{"compound": "aqueous Ga-As scission with OH⁻ as the etching species (GaCl2(H2O)-AsH2 cluster for GaAs)", "system": "hydrolysis, alternative to the lowest path located, +3 explicit H2O, 1 M etchant", "method": "r2SCAN-D4/SMD//B3LYP-D4", "remark": "this method missed its lab check; the metal has fewer neighbors than in many solids, so may react far more easily than its film; the metal may hold too few waters; ωB97M-V's barriers on metals are below measured ones", "ΔG‡ at 25 °C (maximum rise in G from the reactants or any prior minimum) [kJ mol⁻¹]": 107.2}
{"compound": "SiF3-H + H2O2 + F⁻ reaction in water oxidizing the Si-H bond", "system": "3 additional explicit water molecules, 1 M preassociated etchant, stepwise oxidation", "method": "DLPNO-CCSD(T)/CBS//B3LYP-D4 plus ωB97M-V/SMD solvation", "remark": "this method missed its lab check", "Gibbs energy of activation at 25 °C taken as the largest increase from the reactants or any preceding minimum on or off the reaction path [kJ mol⁻¹]": 81.8, "per-bond log10 TST rate (rate in s⁻¹) for 1 M preassociated etchant at T = 25 °C": -1.5}